Calculated properties

rev-vdW-DF2 gives MoF6 adsorbed on Si-terminated tetragonal MoSi2(112) a shortest F–Si bond length between adsorbate and surface of 1.69 Å and a longest intra-adsorbate Mo-F bond length of 2.40 Å.

r2SCAN+rVV10 gives CH3F adsorbed on bare Si(100), with buckled dimers (p(2×2)) (coverage 0.85 per nm², intact) a shortest bond from adsorbate F to surface Si of 2.03 Å, a largest change in d(C–F) from the free to the adsorbed molecule of 0.071 Å and a largest change in d(C–H) from the free to the adsorbed molecule of -0.006 Å.

r2SCAN+rVV10 gives atomic F adsorbed on 4H-SiC(0001), with one H on each top Si atom (coverage 1.02 per nm²) (remark: at best metastable, as a reacted form is lower in r2SCAN+rVV10; a bond of the surface opens) a shortest bond from adsorbate F to surface Si of 1.63 Å.